First-principles data

1. monoclinic Cu2 Sn1 Te3 [Cm], Si_Cu, 1/10 substitution: r2SCAN+SOC (remark: doubtful: it includes the strain energy of another functional's geometry) substitution energy 2.12 eV
2. SrLaGa2 [P-1], Ge substituting for Ga (8-fold site), 1 in 16: PBEsol DOS near E_F (about ±0.4 eV) 0.823 states/eV per atom